{"compound": "Sr2CaAg9", "space_group": "R-3m", "method": "r2SCAN", "electrons per atom (filled shells, Ag 4d)": 9.9, "band centre from the Fermi level (filled shells, Ag 4d) [eV]": -4.94}
{"compound": "Sr2Pt4Ga3P", "space_group": "P-4m2, #115", "method": "r2SCAN", "absorption of a small sphere in water (400 to 700 nm) [μm²/μm³]": 24, "absorption of a small sphere in water (700 to 1350 nm) [μm²/μm³]": 4.6}
{"compound": "Ag2AuF6", "space_group": "P21/c", "method": "r2SCAN", "spin polarisation of current [%]": -100}
{"compound": "FeGeS", "space_group": "P21/c, #14", "method": "r2SCAN", "mean electron effective mass [electron masses]": 1.50}
{"compound": "CaSb", "space_group": "P63/mmc", "method": "r2SCAN+rVV10", "bulk modulus [GPa]": 43}
{"compound": "Y2NiRh", "space_group": "Amm2", "method": "r2SCAN", "remark": "metallic, and in good metals electrons carry most of the heat", "bulk over shear modulus": 2.97, "longitudinal sound speed [km/s]": 4.39, "transverse sound speed [km/s]": 2.12, "mean sound speed [km/s]": 2.38, "Debye temperature [K]": 258, "minimum lattice thermal conductivity [W/(m K)]": 0.64}
{"compound": "Hf2Pd2Zn3", "space_group": "C2/m, #12", "method": "r2SCAN", "resistivity times mean free path along worst axis [×10⁻¹⁶ Ω m²]": 20.5}
{"compound": "NiPd3As8", "space_group": "R-3, #148", "method": "r2SCAN", "bulk modulus [GPa]": 123}
{"compound": "MnPd3Ag", "space_group": "P21/m, #11", "method": "r2SCAN", "largest spin moment within a sphere [μB]": 4.24}
{"compound": "ErPtSn", "space_group": "P-62m, #189", "method": "r2SCAN", "remark": "metallic, and in good metals electrons carry most of the heat", "electronic thermal conductivity by Wiedemann Franz at 300 K [W/(m K)]": 24, "bulk over shear modulus": 2.02, "longitudinal sound speed [km/s]": 4.04, "transverse sound speed [km/s]": 2.21, "mean sound speed [km/s]": 2.46, "Debye temperature [K]": 265, "minimum lattice thermal conductivity [W/(m K)]": 0.62}
{"compound": "Y2Ni3Ge4", "space_group": "Cmce", "method": "r2SCAN", "formation energy [eV per atom]": -0.63}
{"compound": "Ta2VRu", "space_group": "P4/mmm", "method": "r2SCAN", "colour CIELAB (L*)": 82, "colour CIELAB (a*)": -2, "colour CIELAB (b*)": 3, "colour CIELAB (C*)": 3}
{"compound": "AlWReO8", "space_group": "P3m1", "method": "r2SCAN+rVV10", "formation energy [eV per atom]": -2.27}
{"compound": "CaMgGa2", "space_group": "Pnma", "method": "r2SCAN", "elastic constant (C11) [GPa]": 72.1, "elastic constant (C12) [GPa]": 18.7, "elastic constant (C13) [GPa]": 30.8, "elastic constant (C22) [GPa]": 127, "elastic constant (C23) [GPa]": 20.3, "elastic constant (C33) [GPa]": 87.2}
{"compound": "CoFe2Br8", "space_group": "C2/m, #12", "method": "r2SCAN+U+rVV10", "distance to the next valence band of its spin [eV]": 0.02}
{"compound": "RbNaLiSb", "space_group": "R3m", "method": "r2SCAN+rVV10", "theoretical least direct gap [eV]": 0.49, "theoretical band gap with spin-orbit coupling [eV]": 0.28}